Computed values

Formula, Space group, Theory, Mean distance from As to its nearest neighbour [Å], Mean distance from P to its nearest neighbour [Å]
monoclinic Rb8Pt2AsP3, "Cm, No. 8", r²SCAN, 2.357, 2.232
monoclinic Ba2SrIn2AsP3, "Cm, No. 8", HSE, 2.586, 2.592